First-principles data

intermetallic Ti2Nb2WRu3 in I4mm / LDA (remark: doubtful: it includes the strain energy of another functional's geometry) / energy relative to the P4mm order with 17% unlike pairs: -16.81 meV/atom